[Cu(H2P2O7)(H2O)2]- in aqueous media, seesaw, singlet, ligand bound by 2 phosphoryl O, protonated at phosphoryl O ×2; ligand, in any protonation state: pyrophosphate by ωB97M-V/SMD//B3LYP-D4 with 12 explicit outer waters -> net intrinsic atomic orbital charge of the outer-sphere water molecules -0.11 e
Mo (Im-3m, cubic), V randomly substituted for Mo, 6.0 defects per 100 lattice sites by LDA on PBEsol geometries -> electronic density of states at the Fermi energy, N(EF) 0.53 states/(eV atom)
adsorbate-free W2N(001) (tetragonal, β-Mo2N prototype), ordered monolayer of the carboxylic acid C5H10O2 (R-COOH → RCOO* + ½ H2, R = butyl), 5.46 molecules/nm², 1 per cell by rev-vdW-DF2 (remark: this kind of calculation missed its lab check; such tilts were far too large) -> tail-group tilt (from surface normal) 28 deg
cubic GaP, Ba dopant on a Ga site by DFT-HSE06 (remark: not checked against measurements) -> most positive stable charge 1 e, lower limit of the stable charge states -1 e
fluorinated monoclinic ZrO2(-111), with 18.0 F per nm², ligand transfer F* + AlCl2(CH3) → Cl* + AlFCl(CH3), which hands Cl to a top Zr atom (originally bonded to 5 F and 3 O), 1.33 nm² cell by transition-state theory on r2SCAN+rVV10 (remark: this method missed its lab check on barriers; a higher saddle may lie on the way; the barrier may be largely the molecule's release from another site; the products lie above the transition state; the starting site has a lower form; the surface is metastable, as it has a lower form) -> log10(k/s⁻¹) from the adsorbed state at 150 °C 6.4, log10(k/s⁻¹) from the adsorbed state at 250 °C 7.5, log10(k/s⁻¹) from the adsorbed state at 350 °C 8.3
fluorinated monoclinic HfO2(-111) surface at a F coverage of 18.3 nm⁻², reaction Hf* + 4 F* + 3 iPrOH(g) → Hf vacancy + HfF(OiPr)3(g) + 3 HF(g) at a top Hf atom (originally bonded to 6 F; already out on the surface, 6.3 Å from its lattice site), restructured surface, 1.31 nm² supercell by HSE06-D3(BJ)//r2SCAN+rVV10 (remark: r2SCAN+rVV10 missed its lab check on which materials etch; the surface has many rebuilt forms, and lower ones may exist; the surface is metastable, as it has a lower form) -> net reaction energy per atom removed 3.50 eV
wurtzite GaN, pair made of a vacant Ga site and a Fe dopant on a Ga site, spin state with total moment 3 μB for defect charge +1 and 2 μB for defect charge 0 by DD-r2SCAN (remark: the spin is unsure; may be a broken-symmetry spin state; such values missed their lab check) -> structural relaxation energy of the q = +1 state from the atomic positions of the q = 0 state 0.58 eV, Huang–Rhys factor in charge state +1, starting from the geometry of charge state 0 15, effective phonon energy ħΩ in charge state +1, along the +1/0 configuration coordinate 34 meV, structural relaxation energy of the q = 0 state from the atomic positions of the q = +1 state 0.41 eV, Huang–Rhys factor in charge state 0, starting from the geometry of charge state +1 10, effective phonon energy ħΩ in charge state 0, along the +1/0 configuration coordinate 31 meV
rutile GeO2 (P42/mnm), N on O's site next to N on O's site, in its lowest form at each charge by DD-r2SCAN (remark: not checked against measurements) -> relaxation volume for q = -1, EF at the VBM 4.9 Å³, V_rel (q = -1, EF = CBM) -3.4 Å³